DFT results

compound	symmetry	case	method	calculated band gap [eV]	lab value
bismuth(III) oxide (Bi2O3)	P-4, tetragonal	-	HSE06 hybrid DFT	0.7	Bi2O3 (P21/c): band gap 2.8 eV (approximate)
PtMgSi	P-62m, hexagonal	-	r2SCAN meta-GGA	0.0	PtMgSi (phase not stated): band gap 0 eV (a metal, no gap)
Al6Zn3SiP4Se8	P2, monoclinic	-	HSE06 hybrid DFT	2.8	-
ordered InPSe1.5S2.5	P2, monoclinic	-	HSE06+D3	2.8	-
LuRbSe2	R-3m, rhombohedral	ISPIN = 1	r2SCAN meta-GGA	2.4	-
AlGaBeO4	Pnma, orthorhombic	-	DFT (PBEsol)	4.5	-
WSiO5	P4/n	-	r²SCAN+U+rVV10	3.9	-
CuAu-ordered CuAlSe2	P-4m2	-	HSE06 hybrid DFT	1.9	CuAlSe2 (I-42d): band gap 2.6 eV